RPBE//rev-vdW-DF2 gives Ni(dmap)2 adsorbed on Ni/Si-terminated NiSi(111) precovered with 2.6 H per nm² (1.54 nm² cell, dmap: 1-dimethylamino-2-propoxide) (remark: the same calculation in rev-vdW-DF2 missed its lab check on clean surfaces) an adsorption energy E_ads (negative = bound) of -1.88 eV.
r2SCAN+rVV10//rev-vdW-DF2 predicts that N2H4 adsorbed on Mo(110) precovered with 6.2 I per nm² (1.12 nm² cell) (remark: the same calculation in rev-vdW-DF2 missed its lab check on clean surfaces) has an adsorption energy E_ads (negative = bound) of -1.22 eV and an E_ads − E_ads(clean surface), positive if weaker of 0.65 eV.
RPBE//rev-vdW-DF2 gives SiH2Cl2 adsorbed on Br-precovered (7.4 nm⁻²) Si-terminated Mo3Si(110) (1.35 nm² cell) (remark: the same calculation in rev-vdW-DF2 missed its lab check on clean surfaces) an adsorption energy E_ads (negative = bound) of 0.27 eV.
ωB97M-V//r2SCAN+rVV10 gives dicobalt hexacarbonyl tert-butylacetylene adsorbed on bare InP(110) (coverage 0.68 per nm², intact) (remark: the same calculation in r2SCAN+rVV10 missed its lab check) an adsorption energy (negative if bound) of -1.03 eV.
rev-vdW-DF2//r2SCAN+rVV10 predicts that adsorbed ClF3 on the hydroxylated (001) surface of monoclinic HfO2, with 7.6 bridging OH groups per nm² (coverage 0.95 per nm², intact) (remark: not checked against measurements; partly dissociated, with a bond stretched by over 18%; at best metastable, as a reacted form is lower in r2SCAN+rVV10) has an adsorption energy (negative if bound) of -1.14 eV.
RPBE//rev-vdW-DF2 gives AlCl3* on acac-precovered Al3Sc(111) (mixed Al–Sc termination, 2.5 acac ligands/nm²) (2.03 nm² cell, acac: acetylacetonate) (remark: the same calculation in rev-vdW-DF2 missed its lab check on clean surfaces; the layer rearranges into a higher form than its reference, and a lower one may exist) an adsorption energy E_ads (negative = bound) of -0.59 eV.
r2SCAN+rVV10//rev-vdW-DF2 gives Ru(C6H6)(chd) adsorbed on Al-terminated RuAl(100) precovered with 1.9 CH3CH(CH2)CH3 per nm² (1.61 nm² cell, chd: 1,3-cyclohexadiene) (remark: the same calculation in rev-vdW-DF2 missed its lab check on clean surfaces) an adsorption energy E_ads (negative = bound) of -0.67 eV.
optB88-vdW//rev-vdW-DF2 gives MoOCl4 adsorbed on Si-terminated tetragonal MoSi2(112) precovered with 6.5 CH3 per nm² (1.24 nm² cell) (remark: the same calculation in rev-vdW-DF2 missed its lab check on clean surfaces; the surface itself rearranges; the layer rearranges into a higher form than its reference, and a lower one may exist; an adsorbed state may be short-lived; the layer has a lower arrangement that the search missed; may include a further rebuilding of the surface) an adsorption energy E_ads (negative = bound) of -1.71 eV.
optB88-vdW//rev-vdW-DF2 predicts that the WOF4 adsorbate on a tetragonal WSi2(112) slab with Si termination and a pre-existing H adlayer of 7.2 atoms nm⁻² (1.24 nm² cell) (remark: the same calculation in rev-vdW-DF2 missed its lab check on clean surfaces) has an adsorption energy E_ads (negative = bound) of -0.62 eV.
optB88-vdW//rev-vdW-DF2 gives Ru(Me-amd)2(CO)2 adsorbed on Ru(10-15) precovered with 10.6 B per nm² (1.69 nm² cell, Me-amd: N,N'-dimethylacetamidinate) (remark: the same calculation in rev-vdW-DF2 missed its lab check on clean surfaces; the surface itself rearranges; a bond is so stretched that an adsorbate may be little more than its pieces; the search may have missed a lower arrangement of the layer) an adsorption energy E_ads (negative = bound) of -3.34 eV.
RPBE-D3//r2SCAN+rVV10 predicts that HfCp(NMe2)3 adsorbed on bare wurtzite ZnO(10-10) (coverage 0.54 per nm², intact) (remark: not checked against measurements; partly dissociated, with a bond stretched by over 18%) has an adsorption energy (negative if bound) of -2.87 eV.
optB88-vdW//rev-vdW-DF2 predicts that the Co(CO)3(NO)/CoAl(110) adsorption system (Al/Co-terminated, 4.4 CH3/nm² preadsorbed) (0.91 nm² cell) (remark: the same calculation in rev-vdW-DF2 missed its lab check on clean surfaces; the layer rearranges into a higher form than its reference, and a lower one may exist) has an adsorption energy E_ads (negative = bound) of -2.64 eV.
r2SCAN+rVV10 predicts that dicobalt hexacarbonyl tert-butylacetylene adsorbed on chlorinated rutile TiO2(110), with 2.6 terminal Cl and 2.6 bridging Cl per nm² (coverage 0.44 per nm², intact) (remark: not checked against measurements; depends on the slab's thickness) has an adsorption energy (negative if bound) of -1.42 eV.
r2SCAN+rVV10 gives the BDMADMS precursor on a clean Al(111) surface (coverage 0.91 per nm², intact) (remark: this method missed its lab check) an adsorption energy (negative if bound) of -0.65 eV.
RPBE-D3//r2SCAN+rVV10 predicts that acetylacetone (enol) adsorbed on fluorinated MgO(111), with 13.1 bridging F per nm² (coverage 1.09 per nm², intact) (remark: not checked against measurements) has an adsorption energy (negative if bound) of -0.51 eV.
rev-vdW-DF2 predicts that SiH3CH3 adsorbed on Co-precovered (5.4 nm⁻²) Si-terminated CoSi2(111) (1.12 nm² cell) (remark: this method missed its lab check on clean surfaces; an adsorbed state may be short-lived; it may split as it lands) has an adsorption energy E_ads (negative = bound) of -1.82 eV.
RPBE//rev-vdW-DF2 predicts that HI(ads) on F-precovered Ir(111) with an F areal density of 13.6 × 10^14 cm⁻² (1.03 nm² cell) (remark: the same calculation in rev-vdW-DF2 missed its lab check on clean surfaces; an adsorbed state may be short-lived) has an adsorption energy E_ads (negative = bound) of -0.55 eV.
RPBE-D3//r2SCAN+rVV10 gives SiH2Cl2 adsorbed on OH-terminated Si(111), with one OH on each top Si atom (coverage 0.87 per nm², intact) (remark: not checked against measurements; an idealized termination) an adsorption energy (negative if bound) of -0.28 eV.
rev-vdW-DF2 gives Co(acac)2 adsorbed on Co/Si-terminated CoSi(100) precovered with 1.9 acac per nm² (1.56 nm² cell, acac: acetylacetonate) (remark: this method missed its lab check on clean surfaces) an adsorption energy E_ads (negative = bound) of -1.01 eV.
rev-vdW-DF2//r2SCAN+rVV10 gives NH2 on α-quartz SiO2(10-10) hydroxylated with 7.6 vicinal ≡Si–OH per nm² (coverage 0.76 per nm², intact) (remark: the same calculation in r2SCAN+rVV10 missed its lab check) an adsorption energy (negative if bound) of -0.53 eV.
r2SCAN+rVV10//rev-vdW-DF2 gives Cu(acac)2 adsorbed on Al/Cu-terminated η2-CuAl(001) (axes b < c < a) (acac: acetylacetonate) (remark: the same calculation in rev-vdW-DF2 missed its lab check) an adsorption energy E_ads (negative = bound) of -4.57 eV and an energy of formation from Cu(s), CH4(g), H2O(g) and H2(g) of 8.51 eV.
RPBE//rev-vdW-DF2 gives atomic I adsorbed on Si-terminated MnP-type RhSi(011) (axes b < a < c) precovered with 12.6 Si per nm² (1.58 nm² cell) (remark: the same calculation in rev-vdW-DF2 missed its lab check on clean surfaces; the search may have missed a lower arrangement of the layer) an adsorption energy E_ads (negative = bound) of -2.09 eV and an E_ads − E_ads(clean surface), positive if weaker of -0.18 eV.
rev-vdW-DF2//r2SCAN+rVV10 gives CO adsorbed on AlN(0001), with three F for every four top Al atoms (coverage 1.00 per nm², intact) (remark: not checked against measurements; the slab has an unscreened polarization field; a bond of the surface opens) an adsorption energy (negative if bound) of -0.96 eV.
optB88-vdW//rev-vdW-DF2 predicts that POF3* on Pt(111) (remark: the same calculation in rev-vdW-DF2 missed its lab check) has an adsorption energy E_ads (negative = bound) of -0.38 eV and a formation energy w.r.t. H2O(g) + PH3(g) + HF(g) + H2(g) of -2.30 eV.